Relaxed structures from a DFT study of randomly placed Mo atoms on Al sites in Al (Fm-3m); 2.9 per 100 lattice sites

They can include metastable forms, forms that only their symmetry keeps from distorting, and reference structures, such as a clean host or a free molecule. Many lattices were held, and may come from another functional. Learned potentials proposed many of the starting structures, and made any amorphous part.

A periodic cell (202 Al and 6 Mo atoms), relaxed in PBEsol with the lattice free:
208
Lattice="4.0231 -10.0042 10.0235 3.9892 -7.9981 -12.0093 14.0195 5.9977 0.0199" pbc="T T T"
Al 6.079 -8.048 -10.06
Al 7.97 -6.016 -10.061
Al 11.913 -6.037 -9.975
Al 14.006 -4.085 -10.024
Al 9.972 -4.031 -10.022
Al 17.939 -4.02 -10.034
Al 15.961 -1.988 -10.02
Al 6.004 -9.997 -8.088
Al 9.978 -9.987 -8.076
Al 14.046 -6.003 -8.05
Al 18.001 -5.966 -8.096
Al 15.998 -4.057 -8.068
Al 7.997 -8.06 -8.028
Al 3.975 -8.02 -8.035
Al 11.992 -8.007 -8.042
Al 6.03 -6.04 -8.027
Al 9.931 -6.036 -8.021
Al 7.982 -3.994 -7.983
Al 12.023 -4.031 -7.997
Al 14.046 -2.017 -7.981
Al 16.023 -0.003 -8.017
Al 6.017 -11.967 -6.045
Al 9.99 -11.974 -6.027
Al 7.992 -9.995 -5.976
Al 12.021 -9.994 -6.035
Al 5.982 -7.997 -6.01
Al 9.988 -8.028 -6.023
Al 14.024 -7.985 -6.034
Al 18.018 -7.963 -6.04
Al 7.994 -5.98 -5.978
Al 12 -6.018 -6.02
Al 16.015 -6.009 -5.977
Al 10.011 -4 -5.995
Al 14.052 -3.991 -6.008
Al 17.974 -4.003 -6.018
Al 7.984 -1.996 -5.962
Al 12.04 -1.979 -5.967
Al 3.976 -5.997 -5.946
Al 2.038 -4.028 -5.911
Al 5.963 -4 -5.943
Al 16.027 -1.95 -5.948
Al 14.074 0.013 -5.916
Al 10.014 -14.002 -3.981
Al 7.999 -12.002 -4
Al 12.012 -11.984 -4.001
Al 16.025 -11.982 -3.976
Al 5.994 -9.988 -4.006
Al 10.013 -10.009 -3.993
Al 14.014 -9.994 -4.006
Al 18.022 -10 -3.996
Al 3.96 -7.965 -4.003
Al 8.009 -7.989 -3.984
Al 12.014 -8 -4.01
Al 16.019 -8.006 -3.992
Al 20.035 -8.004 -4.006
Al 6.018 -5.978 -3.966
Al 10.027 -5.993 -4.002
Al 14.011 -6.002 -3.984
Al 18.033 -6.013 -3.999
Al 8.001 -3.981 -3.965
Al 12.027 -3.983 -4.003
Al 16.023 -4.029 -3.995
Al 9.989 -1.976 -3.964
Al 14.066 -1.934 -3.982
Al 11.957 0.016 -3.987
Al 14.112 1.976 -3.955
Al 3.96 -3.989 -3.921
Al 5.971 -1.98 -3.9
Al 7.965 0.022 -3.886
Mo 16.039 -0.001 -3.947
Al 12.063 1.967 -2.064
Al 10.02 -16.046 -1.983
Al 16.005 -14.09 -1.996
Al 8.013 -14.014 -1.999
Al 12.026 -13.971 -1.997
Al 17.997 -12.051 -1.976
Al 6.014 -11.996 -1.999
Al 10.018 -11.991 -1.981
Al 14.048 -12.005 -2.004
Al 8.003 -10.009 -1.981
Al 12.026 -9.99 -1.987
Al 16.023 -10.004 -1.974
Al 20.022 -10 -1.989
Al 5.986 -7.992 -2.003
Al 10.013 -7.996 -1.997
Al 14.027 -8.002 -1.987
Al 18.03 -8.001 -1.982
Al 3.968 -6.03 -2.026
Al 8.001 -5.985 -1.968
Al 12.016 -5.992 -1.977
Al 16.022 -6.011 -1.972
Al 2.085 -3.972 -2.009
Al 5.94 -3.957 -1.98
Al 10.037 -4.002 -1.983
Al 14.037 -3.972 -2.004
Al 17.997 -3.994 -2.006
Mo 4.019 -1.984 -2.01
Al 12.055 -1.964 -2.016
Al 16.01 -1.952 -2.002
Al 14.09 0.04 -1.999
Al 9.997 0.064 -1.976
Al 14.001 3.972 -1.973
Al 8.047 -2.013 -1.945
Al 5.96 0.019 -1.907
Al 8.035 -16.035 -0.01
Al 10.032 -14.015 0.004
Al 8.018 -12.009 0.018
Al 12.037 -11.995 0.023
Al 16.026 -12.037 0.037
Al 5.993 -9.997 0.013
Al 10.023 -10.001 0.032
Al 14.038 -10.013 0.037
Al 18.017 -10.002 0.027
Al 3.978 -8.006 -0.002
Al 7.995 -8.001 0.024
Al 12.017 -7.996 0.02
Al 16.037 -8.003 0.048
Al 20.05 -8.003 0.029
Al 5.975 -5.974 0.015
Al 9.998 -6 0.031
Al 14.019 -5.995 0.033
Al 4.028 -3.962 -0.01
Al 7.975 -3.965 0.012
Al 12.048 -3.989 0
Al 16.016 -3.994 0.028
Al 2.114 -1.974 0.021
Al 10.071 -1.966 0.004
Al 5.894 -1.936 -0.007
Al 14.039 -1.95 0.023
Al 8.026 0.026 -0.004
Mo 3.957 0.089 -0.027
Al 12.041 0.065 0.012
Al 5.971 1.934 -0.039
Al 10.01 1.985 -0.005
Al 14.062 2.027 0.034
Al 11.982 3.916 -0.006
Al 13.977 5.941 0.03
Al 18.024 -6.005 0.054
Al 16.062 0.046 0.097
Al 5.9 -0.027 1.917
Mo 12.014 1.992 1.946
Al 8.031 -14.057 2.032
Al 6.03 -12.025 2.038
Al 10 -12.024 2.044
Al 8.018 -10.017 2.029
Al 12.014 -10.014 2.033
Al 6.022 -8.024 2.031
Al 9.999 -8.002 2.033
Al 14.032 -8.01 2.028
Al 4.028 -6.044 2.035
Al 7.987 -5.983 2.017
Al 12.017 -6.015 2.027
Al 10.019 -4.017 2.021
Al 14.037 -4.012 2.033
Al 2.116 -3.938 1.989
Al 5.978 -3.935 1.975
Mo 4.045 -2.021 2.048
Al 8.042 -1.969 1.977
Al 12.033 -2.029 1.999
Al 10.056 0.063 1.984
Al 14.002 0.065 2.002
Al 14.032 -12.018 2.051
Al 16.04 -10.021 2.055
Al 18.056 -8.035 2.069
Al 16.046 -6.008 2.066
Al 18.033 -4.018 2.061
Al 16.031 -2.008 2.055
Al 12.032 0.055 3.931
Al 8.016 -12.019 4.05
Al 8.027 -8.001 4.038
Al 11.993 -8.028 4.017
Al 6.007 -5.979 4.007
Al 4.027 -3.954 3.962
Al 8.016 -3.991 3.999
Al 12.029 -4.019 4.031
Al 10.054 -1.981 3.979
Al 14.021 -1.977 3.996
Al 16.031 0.045 3.988
Al 6.05 -10.017 4.055
Al 10.009 -10.011 4.081
Al 13.991 -9.995 4.07
Al 4.03 -8.029 4.053
Al 16.058 -8.027 4.058
Al 10.035 -6.03 4.067
Al 14.005 -6.033 4.054
Al 18.068 -6.026 4.094
Al 16.031 -4.02 4.067
Al 4.025 -6.019 6.023
Al 8.029 -5.997 6.029
Al 16.012 -6.043 6.048
Al 10.047 -4.029 6.046
Al 12.033 -1.99 6.007
Al 16.022 -1.988 6.004
Al 6.072 -11.951 6.123
Al 8.044 -10.018 6.099
Al 6.049 -8.028 6.053
Al 10.027 -8.037 6.131
Al 13.958 -8.016 6.08
Al 12.005 -6.071 6.102
Al 14.014 -4.038 6.052
Al 18.054 -4.021 6.083
Al 4.019 -8.039 8.033
Al 13.989 -6.082 8.045
Al 16.015 -4.021 8.032
Al 6.059 -10.048 8.096
Al 7.971 -7.99 8.07
Mo 12.019 -8.032 8.082
Al 10.055 -6.06 8.058

A periodic cell (202 Al and 6 Mo atoms), relaxed in PBEsol with the lattice free:
208
Lattice="4.0465 -8.0226 -11.99 -11.9992 4.0639 -7.9816 7.9705 12.0246 -4.0312" pbc="T T T"
Al -1.931 4.03 -22.026
Al 0.022 6.052 -22.031
Al -5.953 -1.937 -19.98
Al -3.963 0.067 -20.017
Al -1.918 2.045 -20.024
Al 0.087 4.005 -20.049
Al -3.946 4.072 -19.981
Al -1.942 6.045 -20
Al 5.966 6.01 -19.988
Al 2.015 6.055 -20.034
Al 0.036 8.077 -20.005
Al -5.944 -3.956 -18.007
Al -7.948 -1.952 -17.961
Al -3.928 -1.979 -18.031
Al -1.944 0.041 -18.008
Al -5.947 0.065 -17.995
Al 0.043 2.025 -17.997
Al 4.006 2.004 -18.002
Al -3.942 2.063 -18.001
Al 2.014 4.034 -17.989
Al 5.973 4.022 -18.008
Al -1.929 4.071 -17.985
Al 3.983 6.034 -17.982
Al -3.969 6.06 -17.971
Al 0.04 6.076 -17.986
Al -1.968 8.062 -18.01
Al 2.04 8.062 -18.039
Al 0.059 10.056 -17.981
Al -1.991 12.061 -18.012
Al 2.012 0.018 -17.933
Al -3.935 -4.01 -16.021
Al -0.009 -4.035 -16.018
Al 2.015 -2.051 -16.018
Al -5.917 -1.957 -15.989
Al -1.994 -1.972 -15.965
Al -7.952 0.045 -15.97
Al -3.953 0.034 -16.035
Al 0.015 0.011 -15.962
Al 4.021 0.012 -15.979
Al -5.941 2.037 -15.963
Al -1.989 2.036 -15.971
Al 2.012 2.01 -15.968
Al 6.016 2.01 -16.02
Al 3.985 4.031 -15.981
Al 8.004 4.015 -16.022
Al -3.95 4.076 -15.972
Al 5.982 6.029 -15.977
Al -5.938 6.084 -15.951
Al -1.956 6.091 -15.965
Al 3.95 7.996 -15.96
Al -3.984 8.094 -15.984
Al 0.058 8.081 -15.954
Al -1.97 10.069 -16.031
Al 0.005 4.053 -15.946
Al 1.974 6.062 -15.949
Al 2.047 10.048 -15.932
Al 0.014 -6.003 -13.985
Al 2.04 -4.03 -14.031
Al 0.008 -1.994 -13.981
Al 4.027 -2.009 -14.002
Al 2.031 -0.018 -13.985
Al 6.039 0.007 -14.001
Al -7.945 2.039 -13.964
Al -0.023 1.993 -13.965
Al 4.019 2.003 -13.989
Al 8.028 1.997 -14.015
Al 1.974 3.993 -13.973
Al 6.011 4.012 -14.002
Al 10.016 4 -14.02
Al -5.914 4.059 -13.959
Al 3.941 6.047 -13.994
Al 8.02 6.026 -14.006
Al -0.005 6.131 -13.958
Mo 2.01 8.01 -14.014
Al -5.945 8.09 -13.953
Al -2.017 8.141 -14.002
Al 6.014 8.053 -14.036
Al 0.053 10.036 -13.975
Al -3.965 10.095 -13.966
Al 3.936 10.056 -14.021
Al -2.013 12.099 -13.996
Al -2.005 -3.964 -13.937
Al -3.992 -1.958 -13.919
Al -5.93 0.017 -13.925
Al -2.039 -0.002 -13.932
Al -3.971 1.982 -13.944
Al -2.009 4.023 -13.946
Al -3.933 6.117 -13.941
Al 3.971 8.024 -12.061
Mo -1.967 10.184 -12.129
Al 0.012 12.062 -12.08
Al -2.074 14.16 -12.053
Al 4.018 -7.994 -12.003
Al 2.025 -5.996 -11.979
Al 0.038 -3.981 -11.989
Al 4.036 -4.003 -11.986
Al 2.042 -2.003 -11.978
Al 6.042 -2.003 -12.012
Mo -4.007 0 -11.956
Al 0.043 -0.011 -12.002
Al 4.039 0 -11.987
Al -5.927 1.993 -12.006
Al -2.06 1.957 -11.977
Al 2.018 1.99 -11.997
Al 6.027 2.013 -11.989
Al -10.011 2.083 -12.025
Al 3.97 4.046 -12.007
Al 8.02 3.995 -12.008
Al -7.962 4.062 -12.002
Al 0 4.053 -11.993
Al 5.984 6.042 -12.027
Al 10.02 6.012 -12.025
Al -5.936 6.106 -11.962
Al 1.957 6.104 -12.014
Al 7.997 8.04 -12.047
Al -0.106 8.107 -12.026
Al 2.018 9.938 -12.047
Al -6.007 10.072 -11.995
Al -3.98 12.055 -12.022
Al -2.055 -1.954 -11.946
Al -7.993 0.048 -11.941
Al -3.982 4.071 -11.944
Al -1.989 6.058 -11.933
Al -3.831 8.125 -11.942
Al -0.005 1.973 -10.059
Al -3.822 10.029 -10.069
Al -0.123 10.009 -10.102
Al -1.989 12.094 -10.125
Al 1.918 12.066 -10.08
Al -0.021 14.071 -10.09
Al 2.047 -3.998 -9.982
Al 0.012 -1.963 -9.999
Al 4.022 -1.99 -9.976
Al -2.048 0.019 -10
Al 2.014 0.028 -9.958
Al 6.026 -0.011 -9.992
Al -5.955 0.089 -9.962
Al -4.047 1.97 -9.979
Al 4.015 2.012 -9.981
Al -7.974 2.058 -9.987
Al -2.001 3.92 -9.99
Al -5.969 3.988 -9.966
Al 1.975 4.001 -9.976
Al 5.991 4.023 -10.009
Al -10.003 4.09 -10.018
Al 3.961 6.031 -10.002
Al 8.006 6.01 -10.038
Al -7.98 6.055 -9.986
Al -3.948 6.061 -9.969
Al -0.024 6.074 -10.005
Al 1.995 8.041 -9.976
Al 5.988 8.026 -10.024
Al -5.986 8.108 -10.032
Al 3.962 10.046 -10.041
Mo -1.979 7.945 -9.905
Al 5.991 10.051 -8.056
Al -0.05 12.036 -8.08
Al 3.946 12.08 -8.073
Al -2.005 -1.965 -8.008
Al 2.009 -1.98 -7.964
Al 0.021 0.04 -7.954
Al 4.027 0.008 -7.957
Al -1.955 1.966 -7.979
Al 1.973 2.016 -7.962
Mo -6.06 2.062 -8
Al -7.957 4.041 -8.02
Al -4.012 3.955 -8.01
Al -0.023 3.962 -8
Al 4.012 3.99 -7.971
Al -1.988 6.016 -7.994
Al 1.96 6.021 -7.983
Al 5.995 6.019 -8.018
Al -5.982 6.129 -8.033
Al -0.046 8.049 -8.026
Al 3.999 8.038 -8.013
Al 7.999 7.996 -8.021
Al -3.944 8.058 -8.041
Al -1.989 10.006 -8.019
Al 1.952 10.043 -8.039
Al -4.074 0.07 -7.948
Al -6.012 4.017 -6.064
Al 3.977 10.068 -6.066
Al 5.972 12.055 -6.066
Al 0.007 -2.037 -5.991
Al 1.984 0.045 -6.006
Al -2 0.06 -6.013
Al -4.131 2.022 -6.04
Mo 0.011 2.018 -6.01
Al 4.068 1.996 -5.997
Al -2.004 3.94 -6.039
Al 1.943 3.988 -6.025
Al -4.017 6.014 -6.029
Al 3.981 6.02 -6.01
Al -0.037 6.085 -6.008
Al 5.991 8.017 -6.013
Al 1.985 8.055 -6.008
Al 7.966 10.018 -6.039
Al -0.007 0.052 -4.066
Al -1.987 2.014 -4.062
Al 1.98 1.997 -4.052
Al -0.018 3.974 -4.066
Al 3.973 3.986 -4.044
Al 1.954 6 -4.03
Al 3.967 8.027 -4.032
Al 5.949 10.025 -4.045
Al -0.018 2.019 -1.978
Al 1.971 3.99 -2.047
Al 3.967 6.007 -2.043

A periodic cell (202 Al and 6 Mo atoms), relaxed in PBEsol with the lattice free:
208
Lattice="-0.011 8.0028 12.0134 -0.0278 -12.0291 8.0254 15.966 0.019 -0.0274" pbc="T T T"
Al 0.053 -0.017 0.026
Al 3.989 -0.01 0.015
Al 7.984 -0.005 -0.005
Mo 4.069 -1.985 1.893
Al 8.037 -2.004 1.969
Al 12.06 -1.971 2.039
Al 15.931 -1.965 2.002
Al 5.945 -0.029 1.972
Al 10.023 -0.003 2.005
Al 13.995 -0.008 2.014
Al 2.018 -0.157 2.055
Al 3.873 -3.823 3.94
Al 5.956 -1.996 3.917
Al 3.879 -0.19 3.949
Al 5.949 -5.967 3.988
Al 7.958 -3.981 3.975
Al 12.071 -3.957 3.973
Al 15.899 -3.998 3.965
Al 9.972 -2.001 3.999
Mo 14.086 -1.966 4.01
Al 7.956 -0.015 3.965
Al 12.046 -0.03 3.991
Al 15.942 0.016 3.988
Al 2.015 1.972 3.985
Al 5.954 1.978 3.964
Al 9.967 2.001 3.983
Al 13.966 2.082 3.987
Mo 1.726 -2.024 4.08
Al 3.922 -5.994 5.932
Al 15.943 -6.032 5.912
Al 12.039 -1.995 5.938
Al 5.909 -0.054 5.95
Al 1.972 -8.082 5.968
Al 13.979 -8.057 6.035
Al 5.949 -8.022 5.992
Al 9.955 -7.993 6.015
Al 7.946 -5.974 5.992
Al 12.007 -6.009 5.961
Al 1.911 -3.98 5.956
Al 5.899 -3.953 5.963
Al 10.005 -4.002 5.958
Al 13.974 -3.967 5.964
Al 3.852 -2.022 5.999
Al 7.951 -2 5.991
Al 15.911 -1.993 6.029
Al 1.936 -0.068 5.982
Al 9.992 -0.01 5.97
Al 13.971 -0.014 5.957
Al 0.013 2.006 5.968
Al 3.935 1.977 5.959
Al 7.957 1.972 5.982
Al 11.987 1.994 5.977
Al 9.961 3.998 5.995
Al 1.959 -6.006 7.942
Al 5.934 -10.004 8.036
Al 9.972 -10.028 8.01
Al 13.975 -10.01 8.042
Al 0.026 -8.031 8.039
Al 3.934 -7.989 8.007
Al 7.955 -8.003 7.994
Al 11.955 -8.007 8.011
Al 5.929 -6.006 7.962
Al 9.969 -5.983 7.973
Al 13.968 -6.001 7.99
Al -0.011 -4.01 8.036
Al 3.915 -4.015 8.007
Al 7.948 -4.01 7.985
Al 11.978 -3.979 7.975
Al 5.947 -2.009 8.019
Al 9.963 -1.998 7.977
Al 3.949 -0.03 7.998
Al 7.961 0 7.986
Al 11.973 -0.019 7.96
Al 15.936 -0.01 7.988
Al 1.969 1.984 8.005
Al 5.956 1.99 7.969
Al 9.978 1.983 7.992
Al 13.971 2.012 7.954
Al 0.014 3.985 8.008
Al 3.975 3.983 7.958
Al 7.976 3.99 8.006
Al 11.969 3.994 8.005
Al 1.989 -10.057 8.124
Al 1.96 -2.019 8.088
Al 13.94 -2.015 8.061
Al 3.994 6.005 9.938
Al 7.951 -10.018 9.996
Al 11.977 -10.02 10.019
Al 5.931 -7.972 10.01
Al 9.941 -8.021 9.983
Al 13.965 -7.961 10.019
Al 3.913 -5.992 10.045
Al 7.96 -6.016 9.982
Al 11.933 -5.993 9.984
Al 5.936 -4.031 10.008
Al 9.962 -3.979 9.997
Al 13.953 -4.012 10.046
Al 3.955 -2.02 10.038
Al 7.957 -2.002 9.979
Al 11.96 -1.974 10.028
Al 1.975 0.032 10.039
Al 5.972 0.004 9.992
Al 9.952 0.001 9.991
Al 13.945 0.028 9.973
Al 3.99 2.003 10.011
Al 7.959 2.018 10.009
Al 11.967 1.981 10.009
Al 15.944 2.011 10.04
Al 2.001 3.977 10.049
Al 5.974 4.012 10.003
Al 9.985 3.987 10.006
Al 13.964 3.993 9.986
Al 0.031 6.013 9.997
Al 7.99 6.005 9.997
Al 11.961 6.011 9.981
Al -0.006 -10.027 10.094
Al 3.935 -10.003 10.075
Al 1.976 -7.952 10.07
Al 0.009 -6.005 10.068
Al 1.954 -4.031 10.07
Al 15.923 -1.986 10.059
Al 13.976 6.042 11.91
Al 0.014 -7.954 12.042
Al 3.915 -7.953 12.014
Al 7.948 -8.035 12.002
Al 11.928 -8 12.005
Mo 1.945 -5.971 12.02
Al 5.986 -5.997 12.017
Al 9.942 -6.008 11.989
Al 13.908 -5.999 12.024
Al 3.899 -4.024 12.033
Al 7.964 -3.999 11.992
Al 11.955 -3.981 12.028
Al 5.958 -2.007 12.013
Al 9.961 -1.973 12.011
Al 1.959 -1.934 12.009
Al 3.967 -0.005 12.045
Al 7.943 0.008 11.984
Al 11.99 0.012 12.049
Al 5.949 2.002 12.045
Al 9.994 2.005 12.025
Al 3.99 4.042 12.04
Al 7.973 4.017 12.013
Al 12.008 4.011 12.037
Al 2.063 6.008 12
Al 5.968 6.01 11.996
Al 10.001 6.002 11.997
Al 12 8.001 12.001
Al 0.002 -4.019 12.068
Al 13.955 -1.965 12.065
Al 15.916 0.013 12.074
Al 1.966 2.028 12.112
Al 13.964 1.969 12.061
Al -0.009 4.027 12.079
Al 1.967 -7.986 13.981
Al 5.929 -8.02 13.987
Al 13.956 -7.98 14.006
Al 0.03 -6.021 14.019
Al 3.903 -6.004 13.985
Al 7.955 -6.017 14.012
Al 11.932 -6.025 14.016
Al 13.981 -4.054 14.023
Al 1.966 -4.013 14.036
Al 5.919 -4.02 14.011
Al 9.949 -4.008 14.015
Al 7.956 -2.001 14.016
Al 11.981 -1.965 14.008
Al 5.943 -0.025 14.043
Al 9.913 0.009 14.001
Mo 13.955 -0.029 13.996
Al 7.958 2.01 14.002
Al 12.034 1.984 14.027
Al 15.904 1.961 14.044
Al 10.026 4.019 14.03
Al 5.932 4.05 13.997
Al 13.971 4.101 14.024
Al 2.007 4.169 14.041
Al 0 -1.998 14.071
Al 3.918 -2.04 14.053
Al 2.006 -0.072 14.084
Al 3.938 1.984 14.059
Al 5.96 -6.026 15.99
Al 9.94 -6.028 16.029
Al 13.947 -6.026 16.026
Al 0.022 -3.998 16.019
Al 3.923 -4.017 15.997
Al 7.966 -4.013 16.027
Al 11.955 -3.994 16.003
Al 5.997 -2.03 16.017
Al 9.969 -1.979 16.005
Al 13.923 -1.978 15.953
Al -0.02 -0.109 15.987
Al 3.932 -0.071 16.033
Al 7.955 0.017 16.03
Al 11.974 -0.013 15.959
Al 13.951 1.881 15.97
Al 1.962 2.003 15.962
Al 9.984 1.989 15.994
Al 1.972 -6.086 16.058
Mo 1.986 -2.068 16.06
Al 1.983 -4.007 18.02
Al 5.941 -4.024 18.012
Al 9.965 -3.995 18.002
Al 13.97 -3.972 17.973
Al 0.013 -2.034 17.998
Al 3.936 -2.025 18.005
Al 7.96 -2.014 18.04
Al 11.951 -1.983 18
